Simulation summary

compound; symmetry; case; theory; plasma energy of the free electrons [eV]
MoP2; No. 36; wavelength: 633, thickness: 10; r2SCAN, from the optical spectrum; 2.09
GeHfS; No. 129; -; r2SCAN+rVV10, from the optical spectrum; 3.22
Ca2Rh2Zn; No. 15; -; r2SCAN, from the optical spectrum; 2.82
GaLiMg; No. 164; -; r2SCAN, from the optical spectrum; 5.33
LiMg3Sr2; No. 194; wavelength: 300, thickness: 10; PBE, from the optical spectrum; 3.79
AlZn; No. 194; wavelength: 633, thickness: 10; PBEsol, from the optical spectrum; 9.26
Al2B4HfMg5; No. 187; wavelength: 532, thickness: 10; PBEsol, from the optical spectrum; 4.91
HfSeI; P42/mmc; -; r2SCAN+rVV10, from the optical spectrum; 2.91
Li3CuAl5; P-3m1; -; r2SCAN, from the optical spectrum; 4.14
AsORuY; No. 129; wavelength: 633, thickness: 10; PBEsol, from the optical spectrum; 2.80
CaCu2P2; No. 139; -; r2SCAN, from the optical spectrum; 2.93
Cu2I2KSr2; No. 187; wavelength: 633, thickness: 10; r2SCAN, from the optical spectrum; 3.03
Li3Zn; No. 164; wavelength: 300, thickness: 10; r2SCAN, from the optical spectrum; 7.20
LiNa2RhSn4; No. 123; -; r2SCAN+rVV10, from the optical spectrum; 5.39
AsC2Th3; No. 164; -; r2SCAN, from the optical spectrum; 3.06
AsBa8Pt3; No. 164; wavelength: 633, thickness: 200; PBEsol, from the optical spectrum; 1.56
InNb6S8; No. 147; wavelength: 633, thickness: 10; r2SCAN+rVV10, from the optical spectrum; 2.58
PdZn2; No. 62; wavelength: 633, thickness: 10; r2SCAN, from the optical spectrum; 6.59
Sb2Sr; No. 227; wavelength: 532, thickness: 10; PBEsol, from the optical spectrum; 7.12
AuCaZn; No. 62; -; r2SCAN, from the optical spectrum; 5.00
C2Zn; No. 164; wavelength: 633, thickness: 10; r2SCAN, from the optical spectrum; 4.68
Sn2Sb3Te2; R-3m; -; r2SCAN, from the optical spectrum; 5.88
AgBaCu; No. 187; wavelength: 633, thickness: 10; r2SCAN, from the optical spectrum; 4.10
Ge2Pd2Y; No. 139; -; r2SCAN, from the optical spectrum; 5.49